orthorhombic ZrO2(110)/orthorhombic Ag2O3(010) interface; r2SCAN+rVV10; ideal work of separation 2.24 J m⁻²; smallest cross-interface atomic separation 1.99 Å; interface dipole Δ -0.892 eV
hexagonal MoN(10-10)/tetragonal SrTiN2(001) interface; r2SCAN+rVV10 (remark: this method failed a lab check: work of separation); ideal work of separation 1.99 J m⁻²
rhombohedral Ba2NF(10-14)/tetragonal Ca2ZnN2(001) interface; r2SCAN+rVV10; ideal work of separation 0.594 J m⁻²; smallest cross-interface atomic separation 2.58 Å; interface dipole Δ 0.226 eV
rhombohedral AgScO2(0001)/cubic CeO2(111) interface; r2SCAN+rVV10; ideal work of separation 0.888 J m⁻²; smallest cross-interface atomic separation 2.02 Å; interface dipole Δ -0.335 eV
P63/mmc Mg(10-10) on I4/mcm Zr2Ni(110); r2SCAN+rVV10; ideal work of separation 2.48 J m⁻²; smallest cross-interface atomic separation 2.59 Å; work function difference (film minus the substrate) 0.106 eV
cubic TaN(100)/cubic YH2(111) interface; r2SCAN+rVV10; ideal work of separation 2.15 J m⁻²; smallest cross-interface atomic separation 1.93 Å; work function difference (film minus the substrate) 0.173 eV
cubic Ag(110)/tetragonal InGaP2(112) [zincblende (110)] interface, fit 2; r2SCAN+rVV10 (remark: this method failed a lab check: work of separation); ideal work of separation 1.34 J m⁻²
trigonal Ag2F(01-11)/tetragonal HfSiO4(100) interface; r2SCAN+rVV10 (remark: this method failed a lab check: work of separation); ideal work of separation 1.08 J m⁻²